{"formula": "β-Si3N4(0001) with 6.0 Cl and 6.0 NH per nm²", "case": "etch step (*N)2(*NH)SiCl + HF(g) + NH3(g) → (*N)2(*NH)SiF + HCl(g) + NH3(g) (HF replacing Cl, with NH3 as the proton's relay), 1.50 nm² cell", "xc": "r2SCAN+rVV10", "remark": "the saddle covers only a later part of the step", "Si-F distance at the transition state (a bond that the reaction forms) [Å]": 1.74, "N-H distance at the transition state (a bond that the reaction forms) [Å]": 1.06, "Cl-H distance at the transition state (a bond that the reaction forms) [Å]": 2.94, "F-H distance at the transition state (a bond that the reaction breaks) [Å]": 1.50, "N-H distance at the transition state (a bond that the reaction breaks) [Å]": 1.02, "Si-Cl distance at the transition state (a bond that the reaction breaks) [Å]": 2.51}
{"formula": "α-quartz SiO2(10-10) with 7.6 vicinal silanols per nm²", "case": "etch step (*O)3SiF + HF(g) + H2O(g) → (*O)2SiF2 + *OH + H2O(g) (HF breaking the Si-O back bond, with H2O as the proton's relay), 1.31 nm² cell", "xc": "r2SCAN+rVV10", "remark": "the reference surface relaxed to a lower form", "Si-F distance at the transition state (a bond that the reaction forms) [Å]": 1.81, "O-H distance at the transition state (a bond that the reaction forms, shorter of two) [Å]": 1.09, "O-H distance at the transition state (a bond that the reaction forms, longer of two) [Å]": 1.92, "F-H distance at the transition state (a bond that the reaction breaks) [Å]": 1.30, "O-H distance at the transition state (a bond that the reaction breaks) [Å]": 0.99, "Si-O distance at the transition state (a bond that the reaction breaks) [Å]": 1.71}
{"formula": "Si₀.₅Ge₀.₅(100) with coadsorbed OH (on every dimer Si) and H (on every dimer Ge) in an alternating-side pattern along the row", "case": "etch step (*Ge)2(*GeH)Si(OH) + HF(g) → (*Ge)2(*GeH)SiF + H2O(g) (HF replacing OH), at the Si that starts bonded to O at 1.66, Ge at 2.39, Ge at 2.39 and Ge at 2.46 Å, whose 1.66 Å bond breaks, 1.22 nm² cell", "xc": "r2SCAN+rVV10", "remark": "one random arrangement of the alloy", "Si-F distance at the transition state (a bond that the reaction forms) [Å]": 2.09, "O-H distance at the transition state (a bond that the reaction forms) [Å]": 1.05, "F-H distance at the transition state (a bond that the reaction breaks) [Å]": 1.38, "Si-O distance at the transition state (a bond that the reaction breaks) [Å]": 1.86, "lower bound on the transition state's imaginary frequency [cm-1]": 379}
{"formula": "(2×1)-reconstructed Si(100) carrying one H on every dimer atom", "case": "etch step (*Si)2(*SiH)SiF + HF(g) + H2O(g) → (*Si)2SiF2 + *SiH2 + H2O(g) (HF breaking the Si-Si dimer bond, with H2O as the proton's relay), 1.18 nm² cell", "xc": "r2SCAN+rVV10", "Si-F distance at the transition state (a bond that the reaction forms) [Å]": 1.67, "O-H distance at the transition state (a bond that the reaction forms) [Å]": 1.01, "Si-H distance at the transition state (a bond that the reaction forms) [Å]": 2.09, "F-H distance at the transition state (a bond that the reaction breaks) [Å]": 1.52, "O-H distance at the transition state (a bond that the reaction breaks) [Å]": 1.05, "Si-Si distance at the transition state (a bond that the reaction breaks) [Å]": 3.28}
{"formula": "amorphous Si₂N₂O terminated with 1.7 NH₂, 3.4 OH and 3.4 NH groups per nm²", "case": "etch step (*NH)2(*O)SiF + HF(g) → (*NH)2SiF2 + *OH (HF breaking the Si-O back bond), at the Si that starts bonded to F at 1.59, O at 1.64, N at 1.69 and N at 1.71 Å, whose 1.64 Å bond breaks, 1.18 nm² cell", "xc": "r2SCAN+rVV10", "remark": "one patch of a glass that a learned potential made; one site of one small amorphous model; the surface is metastable, as it has a lower form", "Si-F distance at the transition state (a bond that the reaction forms) [Å]": 2.00, "O-H distance at the transition state (a bond that the reaction forms) [Å]": 1.07, "F-H distance at the transition state (a bond that the reaction breaks) [Å]": 1.37, "Si-O distance at the transition state (a bond that the reaction breaks) [Å]": 1.84, "lower bound on the transition state's imaginary frequency [cm-1]": 421}